RPBE on r2SCAN geometries run on AuAl₂ (Fm3̄m), Cr dissolved, rich limits set by the pure elements or spontaneous vacancies, ignoring other compounds (remark: the same calculation in r2SCAN missed its lab check) finished: equilibrium activation energy for diffusion by the Al vacancy mechanism, relative to its most stable site (Au-rich limit) = 1.70 eV, equilibrium activation energy for diffusion by the Al vacancy mechanism, relative to its most stable site (Al-rich limit) = 2.33 eV
PBEsol on r2SCAN geometries run on ScAl (Pm3̄m), Fe dissolved, rich limits set by the pure elements or spontaneous vacancies, ignoring other compounds (remark: the same calculation in r2SCAN missed its lab check; this route is in doubt) finished: equilibrium activation energy for diffusion by the Al vacancy mechanism, relative to its most stable site (Sc-rich limit) = 3.19 eV, equilibrium activation energy for diffusion by the Al vacancy mechanism, relative to its most stable site (Al-rich limit) = 4.22 eV
DFT (r2SCAN) run on Ru₂Al₃ (I4/mmm), Ca dissolved, rich limits set by the pure elements or spontaneous vacancies, ignoring other compounds (remark: this method missed its lab check; this route is in doubt) finished: equilibrium activation energy for diffusion by the Al vacancy mechanism, relative to its most stable site (Ru-rich limit) = 3.10 eV, equilibrium activation energy for diffusion by the Al vacancy mechanism, relative to its most stable site (Al-rich limit) = 5.65 eV
optB86b-vdW on r2SCAN geometries run on Al3Sc (Pm-3m), dissolved Cd, rich limits set by the pure elements or spontaneous vacancies, ignoring other compounds (remark: the same calculation in r2SCAN missed its lab check) finished: equilibrium activation energy for diffusion by the Al vacancy mechanism, relative to its most stable site (Al-rich limit) = 2.38 eV, equilibrium activation energy for diffusion by the Al vacancy mechanism, relative to its most stable site (Sc-rich limit) = 1.74 eV